DFT results

We ran r²SCAN on an O atom (bonded to 4 In; 3.43 Å from the defect) at an O vacancy holding one H (charge +1; as H on metal; the missing O was bonded to 3 In and 1 Ga; nearest metals In at 2.0 Å, Ga at 2.0 Å, In at 2.7 Å, In at 3.3 Å and Ga at 3.6 Å) in a-In–Ga–Zn–O with cation ratio In:Ga:Zn = 2:1:1 (remark: not checked against measurements; a learned potential made the glass; without the cell's charged background, about 0.2 eV higher per unit of positive charge; with the core hole its sign may differ) and found that its initial-state contribution to the O 1s binding energy shift from the average over O atoms in the defect-free film is -0.21 eV and its defect-induced initial-state shift in the O 1s binding energy of the same atom is -0.15 eV.
When CH₃CH₂OH* → CH₂CH₂OH* + H* on Rh(111) precovered with 6.0 Cl/nm² (1.01 nm² cell) is calculated with harmonic transition-state theory on rev-vdW-DF2 (remark: this method missed its lab check on clean surfaces' barriers), the 200 °C forward rate constant, log10(k/s⁻¹) is 4.1, the 300 °C forward rate constant, log10(k/s⁻¹) is 5.4, the 400 °C forward rate constant, log10(k/s⁻¹) is 6.3 and the base-10 logarithm of the per-site reverse rate constant in s⁻¹ at 300 °C and unit coverages is 9.1.